First-principles data

RuO4 adsorbed on a full inhibitor layer of butylamine (bound by BuNH2 → C4H10N* + ½ H2; 2.5 per nm²) on clean Ru(0001) (supercell area of 1.57 nm²) was studied in r2SCAN+rVV10, where its d_min(Ru_mol–Ru_surf) equals 2.60 Å, its shortest distance from the molecule's O to the surface's Ru equals 1.92 Å, its z-position of the precursor Ru relative to the top heavy atom of the undisturbed layer equals -2.0 Å and its Bader charge of the adsorbate equals -2.02 e.

An O atom (in C2H4O; bonded to C, and to Si of the surface) of reacted MeCHO (turned into C2H5O2 (with OH from the slab, on Si)) on (101) surface of α-cristobalite SiO₂ with a single-silanol density of 4.9 nm⁻² (θ = 0.61 nm⁻²) was studied in r2SCAN ΔSCF on r2SCAN+rVV10 geometries (remark: its lab check passed, but had no case like this; other products may be lower), where its O 1s core-electron binding energy (CEBE) from the adsorbate-free substrate's vacuum level on a scale anchored to one measured line equals 537.88 eV, its ΔEB(O 1s) relative to the substrate line equals -0.10 eV, its O 1s CLS in the initial-state approximation, relative to the substrate peak equals -0.03 eV and its final-state relaxation term in BE(O 1s) − BE(substrate O 1s) equals -0.07 eV.

the transfer of one hydrogen atom from Co(CH₂CHCH₂)(CO)₃* to the surface, leaving Co(CH₂CHCH)(CO)₃*, on Co/Si-terminated CoSi(100) with Si preadsorbed at an areal density of 14.1 nm⁻² (A = 1.56 nm²) was studied in optB88-vdW//rev-vdW-DF2 (remark: the same calculation in rev-vdW-DF2 missed its lab check on clean surfaces' barriers; the surface itself rearranges; an adsorbed state may be short-lived), where its Ea,rev (from separately adsorbed products) equals 1.78 eV.

Within B2GP-PLYP-D3(BJ)//ωB97X-D3(BJ), the gas-phase dissociative ionization e⁻ + ZrF3 → ZrF2 + F⁺ + 2 e⁻ (remark: not checked against measurements; a ground state's spin is unsure) is found to have a thermochemical onset at 0 K of 24.30 eV.

Within r2SCAN-D4//ωB97X-D3(BJ), the gas-phase dissociative electron attachment e⁻ + Ru(NH2)2 → Ru(NH2) + NH2⁻ (remark: not checked against measurements; a ground state's spin is unsure) is found to have a thermochemical onset at 0 K of 2.67 eV.

Within optB88-vdW on rev-vdW-DF2 geometries, an ordered monolayer of the carboxylic acid C12H24O2 (R-COOH → RCOO* + ½ H2, R = undecyl) on clean Co(0001) (surface density 4.76 molecules per nm², 1 in each cell) (remark: not checked against measurements; uncertain by about 0.2 μB) is found to have a change in spin moment of the ferromagnetic slab upon adsorption of -0.1 μB per molecule.

Within ωB97M(2)//PBE0-D3(BJ), the gas-phase reaction SiMe2(NMe2)2 + NH3 → SiMe(NH2)(NMe2)2 + CH4 (remark: not checked against measurements; the barrier from the reactants' complex may be much higher) is found to have a single-step enthalpy of the transition state relative to separated reactants at 298 K of 221.2 kJ/mol.

Within ωB97M-V//ωB97X-D3(BJ), the gas-phase dissociation MoCl3(NEtMe)⁻ → MoCl2(NEtMe) + Cl⁻ (remark: not checked against measurements) is found to have a ΔE_diss(0 K) of 2.03 eV.

Within r2SCAN+rVV10 on rescaled rev-vdW-DF2 geometries, N substituting for one Al atom at a depth of 4.9 Å in Al/Sc-terminated Al₃Sc(111) (N does not stay on-site when relaxed) (remark: the same calculation in rev-vdW-DF2 missed its lab check on pure metals) is found to have a N-on-Al defect formation energy E_f (chemical potentials: gas-phase NH₃ − 3/2 H₂ for N, elemental solid for Al) of 1.01 eV.

cyclo[CCCCHCH] adsorbed on Al-terminated RuAl(100) was studied in rev-vdW-DF2 (remark: this method missed its lab check), where its E_form using CH₄ gas and H₂ gas as references equals 7.05 eV.

Within PBEsol ΔSCF on r2SCAN+rVV10 geometries, a surface Mo atom (bonded to 10 Mo, and to 2 Si of the adsorbate; level with the adsorbate-free surface's top heavy atom) beside reacted Si2Cl6 (split into 2 × ClSi (on Mo) and 4 × Cl (on Mo)) on bare Mo(110) (coverage 0.89 per nm²) (remark: its lab check passed, but had no case like this; other products may be lower) is found to have a binding energy of the Mo 3d5/2 photoemission line (zero at the Fermi level, calibrated using one measured line) of 227.59 eV and a ΔEB(Mo 3d5/2) relative to the substrate line of -0.30 eV.

Within HSE06-D3(BJ)//r2SCAN+rVV10 with a CCSD(T) cluster correction, the etch step (*O)(*Si)(*SiH)SiH + HCl(g) → (*Si)(*SiH)SiHCl + *OH (HCl breaking the Si-O back bond; O inserted in one of its back bonds) on H-terminated Si(100)-(2×1) (one H per dimer atom) (in-plane cell area of 1.18 nm²) (remark: r2SCAN+rVV10 missed its lab check on barriers) is found to have an E(TS) − E(adsorbed reactants) of 1.19 eV, a transition state energy ETS referenced to the free reactants of 0.89 eV, a backward activation energy Ea,b of 0.25 eV and an effective barrier (largest energy rise from an earlier to a later state along the pathway) of 1.19 eV.